Calculated properties

* lead metagermanate (PbGeO3) (space group R-3c, No. 167), neutral antisite Pb on the Ge sublattice, 40-atom supercell, referenced to the pure elements: PBEsol+D3 (remark: doubtful: it includes the strain energy of another functional's geometry) E_f 3.29 eV
* Ni2GeSi (space group Pmc21), (010) surface, 17.0 Å film: LDA calculated band gap 0.00 eV
* lithium gallium diselenide (LiGaSe2) (space group P-4m2, No. 115), Na dopant on a Li site, 1-in-8 replacement: PBEsol a-axis lattice constant 3.910 Å, lattice parameter c 6.162 Å, mean dopant-site bond length (CN = 4) 2.707 Å, per-atom volume change ΔV/V0 2.175 %
* Hf3SSe4Te (space group P3m1), Br substituting for Te, 1 in 4: PBE+D3(BJ) a-axis lattice constant 3.710 Å, lattice parameter c 18.41 Å, mean dopant-site bond length (CN = 3) 2.765 Å, per-atom volume change ΔV/V0 -0.406 %
* Ga3AlN2P2 (space group Cm, No. 8): PET-MAD-S 1.6+D3(BJ) (machine-learned potential) ΘD (elastic) 534.4 K
* alpha-platinic oxide (space group P-3m1, No. 164), 2D form, 3 layers thick: rev-vdW-DF2 directional harmonic mean hole mass ⟨1/mh*⟩⁻¹ 1.962 m_0
* Ba2YCu3O8 (space group P4/mmm), S substituting for O (site 1 of 3), 6.25% S: PBEsol density of states N(E) averaged over approximately EF ± 0.4 eV 0.552 states/eV per atom
* PbGeC2 (space group P-4m2), neutral Pb vacancy, 32-atom cell: PBE calculated maximum bandgap in the neighbourhood of the Fermi energy 0.317 eV, calculated gap between the highest occupied and lowest unoccupied levels 0.000 eV
* NbCoTe2 (space group P21/c, No. 14), 2D form, 1 ML: PBE+D3(BJ) density of states N(E) averaged over approximately EF ± 0.2 eV 0.818 states/eV per atom
* Sn2Ge3SiN8 (space group C2/m, No. 12), neutral vacancy on the N sublattice (next to 1 Ge, 1 Si and 2 Sn), 28-atom supercell, referenced to the pure elements: PBEsol E_f 1.94 eV
* TiSnS3Se (space group P3m1, No. 156), Te dopant on a Se site, 1-in-4 replacement: PET-OMat-S+D3(BJ) (machine-learned potential) energy of substitution 0.51 eV
* ditantalum pentoxide (Ta2O5) (space group Cmmm, No. 65), (010) face, 6.5 Å thick film: SevenNet-l3i5 (machine-learned potential) surface energy σ 0.71 J m⁻²
* InGaS3 (space group R3c, No. 161): LDA compression modulus 88 GPa
* zircon-type scandium(III) phosphate(110) slab (space group I41/amd, No. 141), 4.7 Å thick film: PBE E_vac − E_CBM 3.64 eV
* Ge3Si3N8 (space group R3, No. 146): PBEsol a-axis lattice constant 9.372 Å, lattice parameter c 5.759 Å
* β-germanium(II) telluride(100) slab, 6.0 Å thick film: PBEsol (remark: doubtful: the cells may differ in a second way, such as a distortion that only some of them made, so their differences needn't come from the stated change) surface energy σ 0.19 J m⁻²